Calculated properties

The reaction O-H* + O-BH2* → (O)2BH* + H2 (later ligand exchange; following O-H* + BH3 → O-BH2* + H2; the grafted B is bonded to one O and one OH of the surface) on amorphous SiO2 with a surface OH density of 4.1 nm⁻² (1.45 nm² supercell) was studied in HSE06-D3(BJ)//r2SCAN+rVV10 with a CCSD(T) cluster correction (remark: r2SCAN+rVV10 missed its lab check on barriers; one patch of a glass that a learned potential made), where its energy barrier equals 1.23 eV and its transition-state energy relative to the adsorbed products equals 2.22 eV.